Calculated properties

When Nd2 O4 (space group C2/m, No. 12) (T = 600 K) is calculated with DFT (r2SCAN), the κ_lat (a axis) is 5.8 W/m-K, the κL along b is 5.9 W/m-K and the lattice thermal conductivity along the c axis is 4.2 W/m-K.